Computed values

model 3 of the SiO₂/Si(001) interface, Si dangling bond (backed by three Si, a model of the Pb1 centre) near the interface, Si side of interface 1, d = 1.1 Å | TASK (remark: one site in one model; one charge is only metastable; the same calculation in HSE06 failed its lab check) | trap energy ET − EV for the +1/0 transition, referenced to the Si valence band -0.20 eV